Relaxed structures from a DFT study of interstitial O next to interstitial O in Si3N4 (P63/m)

They can include metastable forms and reference structures, such as a clean host or a free molecule. Learned potentials proposed many of the starting structures, and made any amorphous part.

A periodic cell (N96O2Si72, charge -4), relaxed in HSE06:
170
Lattice="0 -13.173 0 11.4082 -6.5865 0 -3.8027 6.5865 11.6245" pbc="T T T"
O 8.008 -13.288 0.575
Si 11.148 -16.99 0.725
N 8.694 -15.611 0.746
Si 2.424 -14.301 0.681
Si 9.656 -14.146 0.691
N 5.411 -13.093 0.732
N 1.311 -11.18 0.739
N -0.119 -8.693 0.723
N 4.81 -8.736 0.724
Si 1.488 -8.088 0.719
Si 9.243 -8.101 0.72
Si 6.207 -7.744 0.729
N 9.065 -6.383 0.728
N 1.404 -6.349 0.744
N 5.163 -4.664 0.739
Si 3.586 -3.929 0.73
N 1.023 -2.15 0.723
Si 5.391 -14.822 0.767
N 9.151 -10.995 0.758
Si 7.508 -10.418 0.773
N 7.632 -8.72 0.755
N 3.774 -2.217 0.77
Si 5.223 -12.04 2.084
Si 2.202 -11.639 2.144
Si 3.994 -9.277 2.142
N 10.382 -17.582 2.199
Si 7.822 -15.931 2.189
N 6.216 -15.285 2.231
N 2.407 -13.37 2.169
N 9.999 -13.33 2.209
Si 9.862 -11.605 2.2
N 3.821 -11.004 2.167
N 6.619 -10.973 2.168
N 2.398 -8.571 2.165
N 10.059 -8.53 2.196
N 6.181 -6.807 2.193
Si 1.392 -5.427 2.186
Si 9.008 -5.447 2.18
Si 5.998 -5.091 2.192
N 7.597 -4.462 2.206
N 0.045 -4.363 2.227
N 2.796 -4.413 2.2
Si 0.236 -2.653 2.169
N 8.626 -15.369 3.628
Si 5.409 -14.704 3.634
Si 10.024 -14.322 3.612
N 5.243 -12.973 3.594
N 1.377 -11.207 3.631
N 8.996 -11.155 3.64
Si -0.21 -10.496 3.633
Si 7.396 -10.497 3.631
N -0.003 -8.78 3.647
N 4.802 -8.773 3.621
N 7.603 -8.778 3.642
Si 1.592 -8.112 3.63
Si 9.202 -8.108 3.638
Si 6.206 -7.756 3.632
N 1.421 -6.384 3.631
N 9.027 -6.387 3.643
N 5.159 -4.638 3.647
Si 3.59 -3.902 3.65
N 1.028 -2.154 3.638
Si 2.433 -1.14 3.618
N 3.807 -2.188 3.654
Si 5.18 -12.034 5.052
Si 2.209 -11.655 5.082
N 3.802 -10.988 5.078
N 6.574 -10.998 5.071
Si 4.002 -9.268 5.081
N 2.422 -8.558 5.091
N -1.436 -6.787 5.065
N 6.178 -6.8 5.084
Si 1.379 -5.432 5.081
Si 8.988 -5.426 5.087
Si -1.595 -5.059 5.085
Si 5.999 -5.073 5.094
N -0.001 -4.386 5.069
N 2.774 -4.397 5.097
N 7.594 -4.401 5.078
Si 0.216 -2.672 5.087
Si 7.817 -2.683 5.088
N -1.371 -1.963 5.092
N 6.227 -1.984 5.093
N 2.41 -0.206 5.086
N -1.015 2.179 5.094
N 8.625 -15.367 6.521
N 5.211 -12.986 6.514
N 1.372 -11.212 6.536
N 8.954 -11.168 6.506
Si 7.373 -10.487 6.525
N -0.007 -8.759 6.549
N 4.841 -8.794 6.527
N 7.599 -8.772 6.524
Si 9.193 -8.099 6.544
Si -1.41 -7.727 6.536
Si 6.214 -7.743 6.54
N 1.415 -6.359 6.508
N 9.011 -6.375 6.534
N 5.156 -4.632 6.545
N 1.011 -2.158 6.538
Si 5.394 -1.545 6.547
Si 2.429 -1.165 6.539
Si -0.208 -10.476 6.553
Si 1.594 -8.082 6.57
Si 3.553 -3.947 6.587
N 3.796 -2.225 6.559
N -1.519 -6.748 7.918
N -0.062 -4.342 7.914
Si 5.186 -12.039 7.977
N 3.807 -11.003 7.98
N 6.571 -10.998 7.97
Si 4.029 -9.283 7.997
N 2.47 -8.588 7.961
N 6.173 -6.795 7.983
Si 1.248 -5.458 8.03
Si 6.034 -5.059 7.989
Si -1.643 -5.037 7.976
N 2.729 -4.455 8.046
N 7.615 -4.383 7.953
Si 0.191 -2.658 8.004
Si 7.872 -2.646 8.038
N 6.238 -1.982 7.984
N -1.387 -1.933 7.995
N 2.421 -0.219 7.985
Si -2.416 1.176 7.989
Si 2.211 1.505 7.995
N -1.002 2.169 7.992
N 0.766 -6.599 9.162
Si 7.386 -10.494 9.438
N 7.596 -8.776 9.411
Si -0.822 -7.441 9.395
N -2.467 -4.614 9.428
N 5.234 -4.554 9.425
N 0.993 -2.138 9.441
Si 5.402 -1.551 9.441
Si 2.413 -1.175 9.447
N -2.406 0.232 9.429
N 5.228 0.179 9.425
N 1.361 1.89 9.44
N -2.707 4.417 9.421
N 0.142 -8.848 9.493
N 4.857 -8.845 9.468
Si 1.778 -7.955 9.472
Si 6.218 -7.738 9.453
Si 3.602 -3.955 9.478
N 3.794 -2.221 9.459
Si -2.229 -1.491 9.456
Si -0.195 2.691 9.46
O 3.072 -6.779 9.796
N 6.293 -6.723 10.834
Si -3.514 3.968 10.828
Si 5.215 -12.048 10.884
N 3.805 -11.071 10.88
N 6.579 -10.997 10.884
Si 4.014 -9.37 10.92
N -1.401 -6.75 10.907
Si -1.549 -5.004 10.906
Si 6.078 -4.991 10.89
N -0.092 -4.288 10.894
N 7.66 -4.346 10.891
Si 0.149 -2.694 10.897
N 6.261 -1.953 10.888
N -1.407 -1.849 10.91
N 2.398 -0.228 10.901
Si -2.416 1.161 10.9
Si 2.199 1.492 10.894
N -0.994 2.14 10.908
N 2.389 -8.791 10.981
N 3.006 -4.474 10.998
Si 2.986 -6.193 11.291

A periodic cell (N96O2Si72, charge -3, net moment 1 μB), relaxed in HSE06:
170
Lattice="0 -13.173 0 11.4082 -6.5865 0 -3.8027 6.5865 11.6245" pbc="T T T"
O 7.992 -13.284 0.502
Si 11.148 -16.997 0.724
N 8.679 -15.601 0.74
Si 9.685 -14.168 0.684
N 5.385 -13.087 0.737
N 1.309 -11.188 0.737
N -0.121 -8.696 0.722
N 4.809 -8.745 0.72
Si 1.491 -8.092 0.714
Si 9.232 -8.092 0.73
Si 6.198 -7.742 0.726
N 9.058 -6.377 0.727
N 1.403 -6.35 0.735
N 5.157 -4.661 0.737
Si 3.581 -3.931 0.73
N 1.016 -2.164 0.738
Si 2.416 -1.135 0.718
Si 5.379 -14.816 0.768
N 9.143 -10.997 0.757
Si 7.5 -10.414 0.772
N 7.627 -8.716 0.752
N 3.765 -2.218 0.771
Si 5.216 -12.035 2.095
Si 2.199 -11.633 2.148
Si 3.994 -9.276 2.143
N 10.378 -17.579 2.198
Si 7.818 -15.927 2.187
N 6.215 -15.276 2.225
N 2.404 -13.367 2.179
N 9.98 -13.335 2.202
Si 9.852 -11.61 2.2
N 3.817 -11.001 2.173
N 6.619 -10.977 2.169
N 2.396 -8.572 2.159
N 10.055 -8.53 2.198
N 6.176 -6.807 2.189
Si 1.39 -5.429 2.179
Si 9.004 -5.444 2.182
Si 5.996 -5.091 2.189
N 7.593 -4.458 2.208
N 0.037 -4.371 2.224
N 2.792 -4.413 2.196
Si 0.226 -2.661 2.188
N 8.626 -15.365 3.629
Si 5.409 -14.699 3.633
Si 10.024 -14.322 3.61
N 5.241 -12.97 3.6
N 1.375 -11.203 3.633
N 8.995 -11.161 3.647
Si -0.212 -10.495 3.63
Si 7.396 -10.499 3.634
N -0.005 -8.779 3.642
N 4.803 -8.772 3.62
N 7.602 -8.78 3.64
Si 1.591 -8.115 3.621
Si 9.197 -8.108 3.642
Si 6.206 -7.756 3.63
N 1.42 -6.386 3.62
N 9.023 -6.387 3.643
N 5.162 -4.635 3.645
Si 3.592 -3.901 3.643
N 1.028 -2.155 3.644
Si 2.434 -1.14 3.629
N 3.809 -2.187 3.652
Si 5.183 -12.03 5.057
Si 2.211 -11.653 5.08
N 3.804 -10.986 5.081
N 6.58 -11.001 5.077
Si 4.005 -9.267 5.079
N 2.424 -8.561 5.081
N -1.42 -6.789 5.073
N 6.185 -6.8 5.083
Si 1.383 -5.43 5.062
Si 8.987 -5.428 5.085
Si -1.591 -5.06 5.09
Si 6.005 -5.074 5.09
N 0.003 -4.385 5.066
N 2.778 -4.396 5.091
N 7.599 -4.395 5.086
Si 0.216 -2.67 5.092
Si 7.82 -2.677 5.085
N -1.373 -1.967 5.095
N 6.233 -1.976 5.095
N 2.411 -0.204 5.089
N -1.018 2.178 5.091
N 8.629 -15.348 6.531
N 5.213 -12.978 6.52
N 1.371 -11.219 6.535
N 8.962 -11.207 6.529
Si -0.205 -10.488 6.543
Si 7.385 -10.5 6.533
N 0.003 -8.774 6.533
N 4.827 -8.78 6.532
N 7.601 -8.782 6.525
Si 9.191 -8.102 6.545
Si -1.377 -7.733 6.532
Si 6.216 -7.748 6.537
N 1.418 -6.365 6.488
N 9.008 -6.376 6.534
N 5.167 -4.625 6.542
N 1.014 -2.155 6.54
Si 5.395 -1.531 6.543
Si 2.428 -1.158 6.542
Si 1.599 -8.092 6.552
Si 3.572 -3.93 6.567
N 3.803 -2.21 6.553
N -0.045 -4.344 7.901
Si 5.183 -12.03 7.98
N 3.805 -10.996 7.984
N 6.57 -10.997 7.975
Si 4.015 -9.274 7.998
N 2.433 -8.613 7.964
N -1.43 -6.786 7.972
N 6.183 -6.796 7.981
Si 1.3 -5.418 7.968
Si -1.612 -5.057 7.999
Si 6.026 -5.066 7.989
N 2.753 -4.427 8.022
N 7.614 -4.38 7.969
Si 0.193 -2.655 8.002
Si 7.839 -2.662 8
N 6.239 -1.973 7.991
N -1.388 -1.94 7.995
N 2.414 -0.214 7.991
Si -2.415 1.168 7.986
Si 2.212 1.51 7.992
N -1.012 2.18 7.988
N 0.903 -6.505 9.191
Si 7.389 -10.502 9.438
N 7.598 -8.785 9.411
Si 6.224 -7.742 9.45
N -2.47 -4.646 9.428
N 5.224 -4.564 9.426
N 0.993 -2.152 9.444
Si 5.39 -1.537 9.445
Si 2.403 -1.172 9.449
N -2.403 0.229 9.426
N 5.225 0.188 9.429
N 1.36 1.914 9.437
Si -0.195 2.686 9.45
N -2.742 4.431 9.433
N 0.046 -8.809 9.468
N 4.832 -8.81 9.469
Si 1.691 -8.004 9.455
Si -1.285 -7.714 9.459
Si 3.6 -3.941 9.474
N 3.793 -2.211 9.458
Si -2.227 -1.497 9.456
O 2.965 -6.749 9.776
N 6.313 -6.729 10.833
Si 5.206 -12.037 10.887
N 3.796 -11.057 10.878
N 6.576 -10.995 10.884
Si 3.993 -9.352 10.916
N -1.467 -6.789 10.914
Si -1.556 -5.026 10.904
Si 6.061 -5.007 10.892
N -0.1 -4.312 10.898
N 7.649 -4.349 10.875
Si 0.148 -2.716 10.899
N -1.407 -1.863 10.907
N 6.255 -1.945 10.89
N 2.387 -0.222 10.899
Si -2.418 1.156 10.894
Si 2.195 1.498 10.895
N -1.006 2.158 10.898
Si -3.557 3.947 10.884
N 2.349 -8.791 10.959
N 2.988 -4.454 10.991
Si 2.939 -6.168 11.289

A periodic cell (N96O2Si72), relaxed in HSE06:
170
Lattice="0 -13.173 0 11.4082 -6.5865 0 -3.8027 6.5865 11.6245" pbc="T T T"
N 4.733 -8.409 0.581
Si 1.45 -8.074 0.647
Si 11.166 -17.085 0.725
N 8.577 -15.305 0.749
Si 5.382 -14.751 0.722
Si 9.97 -14.297 0.728
N 5.239 -13.022 0.702
N 1.371 -11.186 0.736
N 9.017 -11.19 0.718
Si 7.428 -10.526 0.727
N -0.094 -8.784 0.687
N 7.603 -8.813 0.692
Si 9.197 -8.118 0.722
Si 6.325 -7.66 0.682
N 1.359 -6.356 0.69
N 9.047 -6.389 0.716
N 5.187 -4.634 0.719
Si 3.594 -3.944 0.724
N 1.01 -2.164 0.721
N 3.787 -2.221 0.731
Si 2.421 -1.166 0.719
N 2.215 -8.486 2.108
Si 3.879 -8.375 2.059
N 6.482 -6.751 2.128
N 10.391 -17.595 2.183
Si 7.811 -15.833 2.201
N 6.211 -15.163 2.189
N 2.398 -13.388 2.179
N 9.985 -13.364 2.19
Si 5.386 -12.206 2.192
Si 2.126 -11.694 2.187
Si 9.821 -11.634 2.191
N 3.917 -11.122 2.22
N 6.716 -11.149 2.183
N 10.023 -8.563 2.171
Si 8.971 -5.451 2.179
Si 1.365 -5.438 2.174
Si 6.061 -5.075 2.168
N 0.005 -4.382 2.175
N 2.788 -4.447 2.172
N 7.632 -4.361 2.177
Si 0.198 -2.669 2.172
N 4.405 -9.999 2.328
O 4.378 -7.306 3.103
N 8.609 -15.324 3.649
Si 10.011 -14.31 3.645
N 1.384 -11.192 3.642
N 9.012 -11.164 3.648
Si -0.227 -10.495 3.637
N 7.56 -8.768 3.582
Si 1.544 -8.088 3.649
Si 9.147 -8.116 3.612
Si 6.068 -7.708 3.636
N 1.368 -6.372 3.644
N 9.046 -6.383 3.633
N 5.217 -4.601 3.619
Si 3.606 -3.96 3.624
N 1.005 -2.174 3.623
N 3.786 -2.234 3.632
Si 2.418 -1.184 3.632
Si 5.383 -14.769 3.66
N 5.239 -13.041 3.67
Si 7.404 -10.483 3.654
N -0.029 -8.783 3.655
O 5.26 -9.085 4.229
Si 5.22 -12.06 5.109
Si 2.214 -11.678 5.098
N 6.662 -11.12 5.105
N 3.813 -11.032 5.1
N 2.461 -8.574 5.073
N -1.409 -6.779 5.097
N 6.193 -6.772 5.112
Si 1.38 -5.427 5.094
Si 8.992 -5.445 5.079
Si -1.583 -5.051 5.097
Si 6.028 -5.063 5.089
N 0.009 -4.382 5.105
N 2.799 -4.437 5.083
N 7.624 -4.392 5.088
Si 0.189 -2.667 5.074
Si 7.824 -2.682 5.102
N -1.401 -1.981 5.065
N 6.224 -2.012 5.111
N 2.386 -0.224 5.072
N -1.013 2.17 5.09
Si 4.037 -9.326 5.239
N 8.633 -15.34 6.548
N 1.379 -11.204 6.536
Si -0.208 -10.494 6.537
Si 7.405 -10.523 6.545
N 0.012 -8.779 6.536
N 7.582 -8.8 6.524
Si 1.609 -8.11 6.541
Si 9.172 -8.12 6.514
Si -1.371 -7.733 6.544
Si 6.202 -7.75 6.541
N 1.413 -6.385 6.545
N 9.016 -6.39 6.531
N 5.187 -4.601 6.541
Si 3.596 -3.925 6.536
N 1.004 -2.171 6.523
N 3.792 -2.208 6.535
Si 2.415 -1.166 6.527
N 5.203 -12.994 6.561
N 9.005 -11.187 6.559
Si 5.387 -1.545 6.555
N 4.787 -8.754 6.675
Si 5.185 -12.028 8.001
N 3.801 -10.983 8.02
N 6.596 -11.021 7.999
N 2.405 -8.564 8.017
N -1.399 -6.783 7.998
N 6.198 -6.787 7.998
Si 1.384 -5.434 7.998
Si -1.58 -5.059 8.003
Si 6.018 -5.064 7.988
N 0.01 -4.385 8.021
N 2.787 -4.421 7.993
N 7.611 -4.386 7.985
Si 0.2 -2.666 7.974
Si 7.82 -2.672 7.995
N -1.392 -1.979 7.968
N 6.23 -1.983 8
N 2.392 -0.206 7.966
Si -2.423 1.155 7.973
Si 2.211 1.515 7.991
N -1.018 2.178 7.985
Si 3.991 -9.263 8.079
Si 7.394 -10.501 9.445
N 7.583 -8.782 9.424
Si -1.384 -7.728 9.448
Si 6.212 -7.731 9.448
N 5.18 -4.61 9.441
Si 3.595 -3.915 9.442
N 3.798 -2.202 9.427
N 1.001 -2.144 9.421
Si -2.241 -1.517 9.403
Si 5.391 -1.526 9.445
Si 2.432 -1.146 9.419
N -2.402 0.209 9.424
N 5.219 0.197 9.446
N 1.372 1.974 9.437
Si -0.213 2.675 9.439
N -2.787 4.432 9.446
N -0.017 -8.78 9.455
N 4.81 -8.747 9.5
Si 1.569 -8.107 9.457
N 1.395 -6.376 9.46
N -2.414 -4.605 9.458
N 2.504 -0.163 10.834
Si 5.186 -12.029 10.896
N 3.82 -10.966 10.911
N 6.591 -11.011 10.893
Si 4.004 -9.257 10.93
N 2.404 -8.596 10.896
N -1.391 -6.773 10.907
N 6.188 -6.774 10.897
Si 1.385 -5.423 10.907
Si 6.027 -5.051 10.887
Si -1.579 -5.044 10.909
N 2.79 -4.416 10.905
N 7.61 -4.371 10.869
Si 7.811 -2.661 10.891
Si 0.172 -2.598 10.866
N -1.449 -1.982 10.868
N 6.225 -1.976 10.893
Si -2.431 1.172 10.868
Si 2.231 1.539 10.881
N -1.015 2.165 10.889
N 0.017 -4.343 10.993

A periodic cell (N96O2Si72), relaxed in HSE06:
170
Lattice="0 -13.173 0 11.4082 -6.5865 0 -3.8027 6.5865 11.6245" pbc="T T T"
N 4.81 -8.515 0.641
Si 1.469 -8.051 0.629
N 8.592 -15.31 0.744
Si 5.392 -14.739 0.724
Si 9.986 -14.303 0.727
N 5.242 -13.004 0.71
N 8.98 -11.209 0.728
Si -0.234 -10.495 0.73
Si 7.409 -10.49 0.723
N -0.069 -8.781 0.686
N 7.636 -8.791 0.684
Si 9.223 -8.102 0.721
Si 6.347 -7.659 0.69
N 9.063 -6.377 0.717
N 1.343 -6.339 0.678
N 5.19 -4.639 0.721
Si 3.6 -3.949 0.722
N 1.015 -2.204 0.711
N 3.802 -2.227 0.726
Si 2.416 -1.205 0.708
N 1.364 -11.218 0.753
N 2.261 -8.402 2.076
Si 3.941 -8.411 2.088
N 6.499 -6.745 2.131
N 10.392 -17.581 2.186
Si 7.821 -15.829 2.198
N 6.223 -15.154 2.186
N 2.343 -13.471 2.178
N 9.993 -13.369 2.188
Si 5.332 -12.134 2.172
Si 2.058 -11.804 2.209
Si 9.807 -11.642 2.192
N 6.592 -10.992 2.182
N 10.047 -8.548 2.172
Si 1.361 -5.437 2.169
Si 8.978 -5.44 2.18
Si 6.069 -5.073 2.169
N -0.009 -4.391 2.176
N 2.788 -4.448 2.171
N 7.637 -4.356 2.178
Si 0.205 -2.683 2.174
N 3.774 -11.199 2.261
N 3.814 -10.035 2.716
O 4.418 -7.331 3.131
N 8.623 -15.326 3.645
Si 5.39 -14.745 3.648
Si 10.028 -14.316 3.641
N 5.237 -13.008 3.643
N 8.977 -11.18 3.639
Si -0.225 -10.496 3.645
N -0.004 -8.785 3.644
N 7.597 -8.744 3.59
Si 1.569 -8.084 3.635
Si 9.179 -8.099 3.615
Si 6.106 -7.702 3.645
N 1.369 -6.37 3.641
N 9.063 -6.369 3.635
N 5.22 -4.609 3.62
Si 3.613 -3.965 3.623
N 1.011 -2.212 3.636
N 3.802 -2.238 3.633
Si 2.415 -1.221 3.645
N 1.356 -11.241 3.656
Si 7.382 -10.447 3.665
O 5.334 -9.112 4.221
Si 5.228 -12.062 5.115
Si 2.22 -11.691 5.105
N 6.671 -11.124 5.115
N 3.821 -11.046 5.147
N 2.479 -8.574 5.06
N -1.404 -6.785 5.093
N 6.214 -6.768 5.119
Si 1.377 -5.429 5.091
Si 8.995 -5.436 5.082
Si -1.598 -5.06 5.092
Si 6.033 -5.062 5.091
N -0.003 -4.394 5.106
N 2.799 -4.437 5.081
N 7.624 -4.384 5.087
Si 0.192 -2.683 5.087
Si 7.83 -2.674 5.096
N -1.386 -1.977 5.07
N 6.233 -1.99 5.099
N 2.392 -0.24 5.073
N -1.019 2.187 5.097
Si 4.058 -9.338 5.199
N 8.639 -15.339 6.545
N 1.38 -11.212 6.539
Si -0.202 -10.493 6.539
N 0.024 -8.778 6.531
N 7.592 -8.802 6.529
Si 1.624 -8.112 6.531
Si 9.181 -8.118 6.517
Si 6.209 -7.754 6.542
Si -1.362 -7.736 6.542
N 1.42 -6.387 6.542
N 9.023 -6.389 6.53
N 5.19 -4.603 6.541
Si 3.599 -3.928 6.534
N 1.015 -2.185 6.533
N 3.8 -2.212 6.536
Si 2.422 -1.174 6.534
N 5.215 -12.999 6.564
N 9.009 -11.193 6.563
Si 7.411 -10.524 6.552
Si 5.395 -1.547 6.553
N 4.795 -8.758 6.653
Si 5.19 -12.027 8.003
N 3.806 -10.985 8.026
N 6.602 -11.019 8.005
N 2.416 -8.564 8.011
N -1.393 -6.787 7.998
N 6.203 -6.79 7.998
Si 1.389 -5.438 7.996
Si -1.575 -5.063 8.008
Si 6.021 -5.068 7.99
N 0.015 -4.389 8.027
N 2.789 -4.421 7.99
N 7.613 -4.389 7.982
Si 0.21 -2.671 7.987
Si 7.826 -2.675 7.99
N -1.379 -1.977 7.97
N 6.236 -1.986 7.999
N 2.395 -0.21 7.971
Si -2.419 1.155 7.971
Si 2.217 1.514 7.993
N -1.015 2.18 7.986
Si 4.001 -9.264 8.063
Si 7.404 -10.498 9.45
N 7.601 -8.78 9.431
Si -1.378 -7.736 9.446
Si 6.222 -7.734 9.447
N 5.175 -4.616 9.441
Si 3.595 -3.911 9.438
N 1.013 -2.154 9.438
N 3.805 -2.2 9.426
Si -2.222 -1.513 9.406
Si 5.397 -1.524 9.443
Si 2.436 -1.148 9.425
N -2.397 0.211 9.422
N 5.225 0.199 9.449
N 1.377 1.973 9.439
Si -0.208 2.674 9.439
N -2.779 4.421 9.442
N -0.007 -8.781 9.451
N 4.82 -8.752 9.49
Si 1.579 -8.107 9.452
N 1.403 -6.376 9.459
N -2.408 -4.611 9.468
N 2.493 -0.167 10.842
Si 5.194 -12.022 10.896
N 3.823 -10.965 10.912
N 6.596 -11.001 10.896
Si 4.013 -9.256 10.924
N 2.415 -8.583 10.896
N -1.392 -6.79 10.911
N 6.189 -6.779 10.897
Si 1.388 -5.42 10.904
Si -1.579 -5.061 10.922
Si 6.009 -5.059 10.893
N 2.783 -4.399 10.901
N 7.592 -4.376 10.862
Si 7.81 -2.673 10.881
Si 0.198 -2.617 10.893
N -1.413 -1.964 10.871
N 6.237 -1.968 10.889
Si -2.439 1.181 10.86
Si 2.235 1.537 10.883
N -1.016 2.168 10.887
N 0.014 -4.355 10.999

A periodic cell (N96O2Si72, charge -1, net moment 1 μB), relaxed in HSE06:
170
Lattice="0 -13.173 0 11.4082 -6.5865 0 -3.8027 6.5865 11.6245" pbc="T T T"
N 4.771 -8.51 0.628
Si 1.478 -8.073 0.649
Si 11.165 -17.082 0.715
N 8.584 -15.302 0.748
Si 5.383 -14.73 0.725
Si 9.984 -14.299 0.72
N 5.241 -13.011 0.701
N 1.341 -11.209 0.719
N 9.009 -11.19 0.709
Si 7.416 -10.516 0.717
N -0.077 -8.779 0.678
N 7.614 -8.803 0.677
Si 9.202 -8.11 0.714
Si 6.308 -7.674 0.695
N 1.358 -6.353 0.684
N 9.056 -6.381 0.709
N 5.184 -4.633 0.716
Si 3.596 -3.939 0.72
N 1.013 -2.191 0.704
N 3.79 -2.218 0.725
Si 2.412 -1.177 0.709
Si 3.929 -8.56 2.128
N 2.246 -8.485 2.094
N 6.489 -6.739 2.124
N 10.385 -17.579 2.176
Si 7.812 -15.824 2.199
N 6.212 -15.161 2.186
N 2.34 -13.426 2.165
N 9.995 -13.363 2.179
Si 5.286 -12.125 2.183
Si 2.128 -11.716 2.169
Si 9.817 -11.634 2.18
N 3.797 -11.218 2.206
N 6.672 -11.105 2.159
N 10.042 -8.551 2.16
Si 1.37 -5.44 2.168
Si 8.972 -5.441 2.173
Si 6.063 -5.073 2.163
N 0.004 -4.388 2.168
N 2.788 -4.441 2.169
N 7.633 -4.352 2.176
Si 0.205 -2.675 2.165
N 4.272 -10.095 2.721
O 4.433 -7.423 3.118
N 8.614 -15.309 3.642
Si 5.386 -14.737 3.649
Si 10.026 -14.308 3.635
N 1.377 -11.201 3.633
N 9.002 -11.167 3.631
Si -0.218 -10.495 3.629
Si 7.387 -10.471 3.632
N -0.016 -8.78 3.647
N 7.59 -8.758 3.551
Si 1.569 -8.098 3.632
Si 9.166 -8.107 3.601
N 1.379 -6.376 3.636
N 9.057 -6.373 3.627
N 5.215 -4.599 3.614
Si 3.61 -3.949 3.619
N 1.009 -2.193 3.624
N 3.792 -2.224 3.628
Si 2.412 -1.186 3.624
N 5.25 -13.019 3.657
Si 6.097 -7.696 3.656
O 5.43 -9.003 4.461
Si 5.226 -12.053 5.098
Si 2.226 -11.665 5.085
N 6.683 -11.137 5.094
N 2.472 -8.573 5.068
N -1.404 -6.777 5.088
N 6.238 -6.728 5.117
Si 1.382 -5.43 5.085
Si 8.993 -5.434 5.073
Si -1.59 -5.05 5.083
Si 6.039 -5.037 5.086
N 0.007 -4.388 5.096
N 2.799 -4.432 5.077
N 7.633 -4.367 5.081
Si 0.191 -2.673 5.073
Si 7.828 -2.66 5.093
N -1.394 -1.977 5.061
N 6.225 -1.999 5.102
N 2.385 -0.22 5.063
N -1.014 2.181 5.084
N 3.825 -11.024 5.157
Si 4.064 -9.316 5.236
N 8.634 -15.328 6.543
N 1.378 -11.204 6.53
Si -0.204 -10.492 6.529
Si 7.407 -10.521 6.53
N 0.015 -8.776 6.529
N 7.58 -8.798 6.515
Si 1.617 -8.113 6.534
Si 9.168 -8.117 6.507
Si 6.181 -7.758 6.513
Si -1.365 -7.729 6.537
N 1.418 -6.386 6.539
N 9.025 -6.385 6.523
N 5.189 -4.586 6.537
Si 3.596 -3.918 6.53
N 1.007 -2.172 6.522
N 3.791 -2.202 6.529
Si 5.387 -1.537 6.547
Si 2.414 -1.16 6.52
N 5.206 -12.99 6.557
N 9.009 -11.184 6.55
N 4.748 -8.718 6.715
Si 5.181 -12.022 7.994
N 3.796 -10.981 8.038
N 6.595 -11.016 7.987
N 2.385 -8.573 8.024
N -1.397 -6.781 7.992
N 6.203 -6.788 7.987
Si 1.384 -5.435 7.993
Si -1.58 -5.055 7.996
Si 6.019 -5.07 7.98
N 0.012 -4.385 8.008
N 2.787 -4.42 7.984
N 7.611 -4.385 7.975
Si 0.202 -2.664 7.976
Si 7.818 -2.671 7.984
N -1.391 -1.976 7.962
N 6.23 -1.98 7.993
N 2.388 -0.206 7.965
Si -2.422 1.155 7.966
Si 2.209 1.517 7.987
N -1.019 2.182 7.979
Si 3.975 -9.258 8.097
Si 7.392 -10.496 9.434
N 7.587 -8.779 9.419
Si -1.389 -7.728 9.442
Si 6.211 -7.73 9.437
N -2.42 -4.607 9.448
N 5.178 -4.61 9.432
Si 3.593 -3.913 9.435
N 3.798 -2.199 9.418
N 1.003 -2.148 9.424
Si -2.233 -1.517 9.403
Si 5.39 -1.523 9.437
Si 2.427 -1.147 9.42
N -2.397 0.21 9.418
N 5.217 0.2 9.44
N 1.367 1.97 9.435
Si -0.216 2.675 9.435
N -2.79 4.428 9.435
N -0.024 -8.78 9.454
N 4.806 -8.743 9.511
Si 1.561 -8.106 9.46
N 1.394 -6.376 9.454
N 2.481 -0.173 10.841
Si 5.183 -12.023 10.89
N 3.811 -10.967 10.915
N 6.578 -10.995 10.88
Si 4 -9.256 10.936
N 2.4 -8.592 10.898
N -1.402 -6.78 10.899
N 6.19 -6.775 10.889
Si 1.38 -5.424 10.907
Si 6.02 -5.054 10.88
Si -1.588 -5.048 10.906
N 2.786 -4.413 10.891
N 7.604 -4.376 10.856
Si 7.808 -2.669 10.878
Si 0.188 -2.615 10.885
N -1.429 -1.973 10.864
N 6.228 -1.971 10.883
Si -2.433 1.171 10.863
Si 2.224 1.531 10.882
N -1.017 2.167 10.885
N 0.008 -4.354 10.954
